HSE predicts that the chlorine–zinc complex (Cl$_{O}$–Zn$_{Ga}$) in β-gallium(III) oxide (No. 12) (charge +1, spin 1/2, on the Ga site with 4 O at a mean 1.84 Å and the O site with 3 Ga at a mean 1.91 Å, about C1 symmetry, nucleus: Zn with 3 O at 1.84 to 1.93 Å and 1 Cl at 2.31 Å, part of the defect, 1.93 Å from the atom with the most spin) has a C$_{Q}$(⁶⁷Zn) of 40.2 MHz, a quadrupole asymmetry parameter of 0.78, a Voronoi spin population of the atom of -0.002 electrons, a s contribution to the site's PAW-sphere spin magnetisation of -0.003 electrons, a p-projected spin magnetization within the atom's PAW sphere of -0.005 electrons and a d-projected spin magnetization within the atom's PAW sphere of 0.007 electrons. rev-vdW-DF2//r2SCAN+rVV10 gives the reaction Co(CO)3(NO) → Co(CO)2(NO)* + CO (neutral ligand's displacement) on hydroxylated (0001) surface of α-Al$_{2}$O$_{3}$ with a bridging OH density of 15.3 nm⁻² (1.37 nm² cell) (remark: not checked against measurements) an activation energy from the adsorbed state of 1.35 eV, a saddle-point energy relative to the separated reactants of 0.97 eV, an E$_{b}$,rev referenced to the adsorbed products of 0.63 eV and an overall activation energy, largest rise from any state to a later one, with desorption included of 1.35 eV. LAK on r2SCAN geometries gives an O atom (bonded to 2 In and 1 Ga at 1.84 to 2.29 Å) in a-In-Ga-O (cation ratio In:Ga = 1:1) (defect-free, quenched sample 5) (remark: such values missed their lab check; a learned potential made the glass) a ¹⁷O NMR quadrupolar coupling parameter C_Q of 4.66 MHz. rev-vdW-DF2 gives the reaction cyclo[CH2CHCHCHCHCH]* → C6H6* + H* on Al/Ru-terminated RuAl(110) a C-H separation at the saddle point for the dissociating bond of 1.56 Å, a ν$_{imag}$ of the transition state (magnitude, slab frozen) of 1006 cm-1, a q$_{Bader}$(ads) at the TS of -0.80 e and a ZPE(TS) − ZPE(reactant state) of -0.18 eV.